Within HSE06, V2SrBa2O8 (R-3m) is found to have an energy relative to the composition-weighted average of Ba3V2O8 and Sr3V2O8 in their R-3m forms of 13.20 meV per atom.